Computed values

crystal & symmetry & theory & remark & result & lab value \\
\hline
inverse weberite Fe2F5·2H2O & - & r2SCAN+U & the magnetic order is undecided & largest local moment 4.08 μB; volume magnetization μ0M 0.00 T; magnetic energy difference ΔE = E_other − EFM (lowest-energy other order) -43 meV per magnetic atom & saturation moment per atom = 0.0923 μB; Fe2F5(H2O)2 (phase not stated): ordered moment = 3.8 μB (for Fe, 4.2 K, Fe2+, neutron powder diffraction) \\
Cu4ScO8 & #82 & r2SCAN meta-GGA & - & formation energy from the elements -1.04 eV atom⁻¹ & - \\
Ba3GeO5 & #140 & r2SCAN meta-GGA & - & average volume per atom 17.3 Å^3/atom & - \\
TlMnO3 & #2 & r2SCAN+U & - & largest local moment 3.42 μB; volume magnetization μ0M 0.81 T; absolute value of the spin polarization at EF 73 %; magnetic energy difference ΔE = E_other − EFM (lowest-energy other order) 10 meV per magnetic atom & - \\
CeMgIrIn3 & Cmcm & r2SCAN meta-GGA & - & ρ 8.27 g/cm3; decomposition energy (negative if stable) 47 meV/atom; cohesive energy Ec 3.82 eV atom⁻¹; D(EF) 0.46 per eV per atom & - \\
W2C & Pnma & r2SCAN meta-GGA & - & average volume per atom 12.4 Å^3/atom & - \\
SrAl2H8 & #12 & HSE06 hybrid DFT & - & theoretical band gap Eg 4.61 eV & - \\
Fe2O2BrF & #11 & r2SCAN+rVV10 & - & average volume per atom 15.2 Å^3/atom & - \\